Calculated properties

r²SCAN run on SrLa5Sn3 [P63/mcm] finished: resistivity times mean free path along worst axis = 63.9 ×10⁻¹⁶ Ω m², spin polarisation of current = -19 %
r²SCAN+rVV10 run on C26H38Ge2N4 [P-1] finished: volume = 9.1 Å³/atom